First-principles data

formula & space group & case & functional & result \\
\hline
1T-tantalum diselenide & - & - & r2SCAN meta-GGA & density of states within about 0.2 eV of the Fermi level 0.457 states/eV per atom; mean Fermi velocity 5.884 10⁵ m/s \\
W3Ge2Si4 & C2/m & (110) facet, 7.6 Å slab & GGA-PBEsol & density of states within about 0.2 eV of the Fermi level 0.468 states/eV per atom \\
NbMo & Cmmm & - & GGA-PBE & density of states within about 0.2 eV of the Fermi level 0.630 states/eV per atom; mean Fermi velocity 7.469 10⁵ m/s \\
Mn2P2S3Te3 & Cm & - & rev-vdW-DF2 & density of states within about 0.2 eV of the Fermi level 0.343 states/eV per atom; spin polarisation near the Fermi level 45.92 %; largest spin moment on one atom 4.008 μB \\